rev-vdW-DF2 run on ScHf3Te8 (C2/m), neutral Sc-on-Hf antisite (site 1 of 2), 24-atom cell, from the pure elements (remark: doubtful: a label or description may not fit the structure that was computed) finished: formation energy = -0.36 eV
DFT-HSE06 run on Al3Ni2CoRu2 (R3m), neutral V_{Co}, 32-atom cell, μi = μi(pure element) (remark: doubtful: it includes the strain energy of another functional's geometry) finished: formation energy = 1.73 eV